DFT results

GeV₄Se₈ (space group I4̄m2) / r²SCAN / depth of absorption at 30.4 nm by TDDFT: 92.1 nm / depth of absorption at 58.4 nm by TDDFT: 17.5 nm / reflectance at 30.4 nm by TDDFT: 0.10 % / reflectance at 58.4 nm by TDDFT: 10.9 %
Cu₂MgSnTe₄ (space group I4̄2m) / AMSET without the carriers' screening of phonons (r2SCAN's bands fitted to HSE06's, with spin-orbit coupling) / Seebeck coefficient with 10¹⁹ electrons per cm³ at 600 K by AMSET: -300 μV/K / rate at which polar phonons scatter electrons in the pure crystal at 600 K: 26.6 per ps
CaBi2Ta2O9 (space group I4/mmm) / the Bethe-Salpeter equation (on r2SCAN's bands) / binding energy of the lowest singlet exciton by the Bethe-Salpeter equation: 0.244 eV / height of the lowest singlet exciton above the lowest triplet: 2.6 meV / separation of the lowest singlet from the first that isn't dark: 236 meV
Sr₃SbBO₃ (space group P6₃/mmc) / r²SCAN / theoretical least direct gap: 2.66 eV
Pd₅B₂ (space group C2/c) / r²SCAN / formation energy: -0.26 eV/atom; vs lab value: formation enthalpy = -179.3 kJ/mol (Mn5C2 type)
Sr4Al6O12Se (space group I-43m) / r2SCAN+rVV10 / net magnetic moment: 0.00 μB/atom
CaNb₆O₁₆ (space group Amm2) / r2SCANh / theoretical least direct gap: 3.76 eV / theoretical band gap with spin-orbit coupling: 3.13 eV / density: 4.90 g/cm³ / energy above competing phases: 23 meV/atom
Li2SrGeTe4 (space group I-42m) / HSE06 / theoretical band gap: 0.74 eV
SrY₄Mg₅ (space group P4/mmm) / r²SCAN / density: 3.20 g/cm³ / energy above competing phases: 15 meV/atom / cohesive energy: 2.78 eV/atom / states at Fermi level: 0.86 per eV per atom
SrCaCrNbO₆ (space group Pc) / r2SCAN+U / volume: 11.9 Å³/atom
beta-HfB₂O₅ / r2SCAN0 / theoretical least direct gap: 7.58 eV / density: 6.96 g/cm³ / energy above competing phases: -35 meV/atom
HgZnSeS (space group R3m) / perturbation theory (r2SCAN) / electronic permittivity, as AMSET was given it: 7.9
CuSnIrS₄ (space group Imma) / HSE06 / theoretical band gap: 1.54 eV
La₂Be₂O₅ (space group C2/c) / Boltzmann equation in the hybrid HSE06 / share of the lattice thermal conductivity that is tunnelling between modes at 300 K by the Boltzmann equation in HSE06: 28.01 % / ratio of the best direction's lattice thermal conductivity to the worst's at 300 K by the Boltzmann equation in HSE06: 1.12 / lattice thermal conductivity in HSE06 at 300 K in the worst direction: 2.13 W/(m K) / mean width of the phonons, as a share of their frequency, at 300 K by the Boltzmann equation in HSE06: 4.68 % / mean lattice thermal conductivity at 300 K by the Boltzmann equation in HSE06: 2.27 W/(m K); vs lab value: thermal conductivity = 0.047 W/(cm K) (monoclinic, single crystal)
Ca3CdTe4 (space group P-43m) / G0W0 from r2SCAN, before the exciton / theoretical band gap by G0W0, before the exciton: 3.52 eV
Ba₆Sb₃O₂ (space group I4/mmm) / rev-vdW-DF2 / volume: 35.2 Å³/atom